Calculated properties

With PBE, we obtain for trigonal barium platinum chloride Ba2PtCl2 (No. 164) a volume of 33.7 Å³ per atom.
With r2SCAN, we obtain for CaZrTeO6 (P321) a volume of 12.8 Å³ per atom.
With r2SCAN, we obtain for rhombohedral Be3FLiO3 (No. 166) a net moment of 0.00 μB per atom.
With PBE, we obtain for orthorhombic BaBiIO2 (No. 63) a calculated band gap of 3.01 eV.
Calculations on tetragonal gallium tantalate (No. 112) with r²SCAN+rVV10 yield a volume of 17.1 Å³ per atom.
With r2SCAN, we obtain for rhombohedral AlGeMn2Te6 (No. 146) a largest atomic moment of 4.02 μB, a magnetisation of 0.28 T, a size of the spin polarisation at Fermi level of 100 % and a lead of parallel spins over the best other order of 52 meV per magnetic atom.
Calculations on orthorhombic sodium lithium tungsten oxide NaLiWO4 (No. 74) with PBE yield a volume of 12.8 Å³ per atom.
With PBE, we obtain for orthorhombic Rb3S4Sb (No. 36) an energy of formation of -0.89 eV per atom.
Calculations on EuAu4Cd2 (I4/mmm) with r2SCAN yield an energy of formation of -0.53 eV per atom.
Calculations on orthorhombic chlorotrifluorosilane (No. 36) with r²SCAN+D4 yield a volume of 17.7 Å³ per atom.
Calculations on Sr2AuH3 (P-3m1) with r2SCAN yield an energy of formation of -0.58 eV per atom.
Calculations on tetragonal cesium calcium bromide CsCa2Br5 (No. 140) (start: r²SCAN) with G0W0@r²SCAN yield a least direct gap by G0W0 from r2SCAN of 7.30 eV and an excess of the least direct gap over the band gap by G0W0 from r2SCAN of 0.12 eV.